Ni (nickel) by revPBE → total magnetic moment per atom 0.63 μ_B/atom [observed: saturation moment per atom = 0.616 μB (extrapolated to 0 K)]
GaAl4AsSb4 (P1) by GGA-PBE (remark: doubtful: it relaxed to a cell whose proportions differ from the given one's by over 8%) → average volume per atom 28.7 Å³ per atom
TiGePTe2 (R3m), sheet, 2 layers by PBE+D3(BJ) → energy of cleavage 0.59 J/m2
CuAg3I4 (P-43m) by GGA-PBEsol (remark: doubtful) → static dielectric constant ε_0 7.5
(11-20) ordered Cd0.5Hg0.5Te surface (P3m1, trigonal), 6.8 Å thin film by optB88-vdW → electron affinity (EA) 3.68 eV
InTe (indium monotelluride) (R3m, rhombohedral), atomically thin sheet, number of layers: 1 by PBE+D3(BJ) → electron affinity (EA) 3.86 eV
ordered Sn0.2Ge0.1Si0.7 (Cm, monoclinic) by GFN1-xTB (tight binding) → compression modulus 81 GPa
AlGaN2 (P3m1), (11-20) surface, 4.8 Å film by GGA-PBE → mean nearest-neighbour (NN) spacing 1.852 Å, z_max − z_min of the slab's atomic positions 3.275 Å, minimum nearest-neighbour distance 1.807 Å
C5NNb3Ta3 (C2, monoclinic) by PET-OMat-S (machine-learned potential) → Hill shear modulus 135.9 GPa, Hill-averaged Young's modulus 347.6 GPa, highest phonon frequency at q = 0 for the cell used in the calculation 750.9 cm-1, ν_VRH 0.279, longitudinal wave velocity of the polycrystalline aggregate 6.610 km/s, speed of sound (shear waves, polycrystal) 3.659 km/s
(110) AsMg2Na2Sb surface (Pmma, orthorhombic), 6.7 Å thin film by PET-MAD-S 1.6 (machine-learned potential) → surface energy 0.62 J/m2
(110) Au2P2Pb surface (Cmcm, orthorhombic), 9.5 Å thin film by GGA-PBE → near-Fermi-level density of states (DOS, window half-width ≈ 0.2 eV) 0.343 states/eV per atom
(11-20) AsGaInN surface (P3m1, trigonal), 5.6 Å thin film by GGA-PBE (remark: doubtful: it includes the strain energy of another functional's geometry) → surface energy 0.62 J/m2